Computed values

r2SCAN meta-GGA predicts that the (1 0 0) cubic NbSn surface (space group #198) has a work function of 4.1 eV.
r2SCAN meta-GGA gives the (10-17) rhombohedral Y6C3Te2 surface (space group #166) a work function of 3.0 eV.
r2SCAN meta-GGA gives the (1 3 0) tetragonal Ba4LaO5 surface (space group #79) a work function of 2.7 eV.
r2SCAN meta-GGA predicts that the (1 1 2) tetragonal YCu2Sn2 surface (space group #129) has a work function of 4.3 eV.
r2SCAN meta-GGA predicts that the (0 0 1) tetragonal Sc2S surface (space group #129) has a work function of 3.6 eV.
r2SCAN+rVV10 predicts that the (3 3 1) cubic Sc2OsPt surface (space group #225) has a work function of 4.0 eV.
r2SCAN meta-GGA gives the (0001) hexagonal Pr2NI surface (space group #194) a work function of 3.7 eV.
r2SCAN meta-GGA predicts that the (1 0 1) tetragonal IrCu2Ga7 surface (space group #128) has a work function of 4.5 eV.
r2SCAN meta-GGA gives the (10-12) hexagonal Zr2Co3Ga surface (space group #194) a work function of 3.5 eV.
r2SCAN meta-GGA predicts that the (0 1 0) monoclinic Y6RuSe5 surface (space group #12) has a work function of 2.8 eV.
r2SCAN meta-GGA predicts that the (02-21) rhombohedral LaYO2 surface (space group #166) has a work function of 2.5 eV.
r2SCAN meta-GGA predicts that the (111) surface of Pd5InP (space group P4/mmm) has a work function of 4.8 eV.
r2SCAN meta-GGA predicts that the (0 0 1) monoclinic Zr2NiGe2 surface (space group #12) (ISPIN = 1) has a work function of 4.6 eV.
r2SCAN meta-GGA predicts that the (2 1 0) tetragonal Nb4MoMn surface (space group #123) (ISPIN = 1) has a work function of 3.9 eV.
r2SCAN meta-GGA gives the (11-21) trigonal Pd4Cu3Al2 surface (space group #164) a work function of 4.5 eV.
r2SCAN meta-GGA gives the (1 1 0) orthorhombic Rh2ZrSi surface (space group #62) a work function of 4.5 eV.
r2SCAN meta-GGA predicts that the (4 0 1) orthorhombic SmAgAs2 surface (space group #62) has a work function of 4.2 eV.
r2SCAN meta-GGA gives the (1 0 0) tetragonal BaHg2Sn2 surface (space group #129) a work function of 3.7 eV.
r2SCAN meta-GGA gives the (101) surface of Cu3AsSe2S2 (space group C2) a work function of 5.4 eV.
r2SCAN meta-GGA gives the (001) surface of ReAlGe (space group P4/nmm) a work function of 4.8 eV.
r2SCAN meta-GGA predicts that the (100) surface of BaRhSn4 (space group Pmma) has a work function of 4.1 eV.
r2SCAN meta-GGA predicts that the (10-10) hexagonal NiRu3 surface (space group #194) (ISPIN = 1) has a work function of 4.9 eV.
r2SCAN meta-GGA gives the (1 0 1) orthorhombic Sr3Ag4Ga4 surface (space group #71) a work function of 2.6 eV.
r2SCAN meta-GGA gives the (11-20) surface of VFe4Co (space group P3m1) a work function of 4.8 eV.
r2SCAN meta-GGA predicts that the (1 1 0) orthorhombic BaAuSn surface (space group #44) has a work function of 2.5 eV.
r2SCAN meta-GGA gives the (0 2 1) orthorhombic Mo3B surface (space group #63) a work function of 4.6 eV.
r2SCAN+rVV10 gives the (102) surface of Cu3GeSe4 (space group I-42m) a work function of 5.3 eV.
r2SCAN meta-GGA predicts that the (11-22) hexagonal UIr3B2 surface (space group #191) has a work function of 4.0 eV.
r2SCAN+rVV10 gives the (10-11) NiAs-type scandium monotelluride surface a work function of 2.7 eV.
r2SCAN+rVV10 predicts that the (20-21) hexagonal LiNb2B6 surface (space group #191) has a work function of 4.4 eV.
r2SCAN meta-GGA gives the (0 0 1) tetragonal GaZrSe surface (space group #129) a work function of 5.0 eV.
r2SCAN meta-GGA predicts that the (1 1 1) tetragonal Ta3Ga2 surface (space group #127) has a work function of 4.4 eV.